Simulation summary

SnSc3B (No. 221)
functional: r2SCAN+rVV10, from the optical spectrum
plasma energy of the free electrons: 1.61 eV

LiSbO3 (R3c)
functional: r2SCAN, for one domain at 0 K
size of the longitudinal piezoelectric coefficient d along c: 0.5 pC/N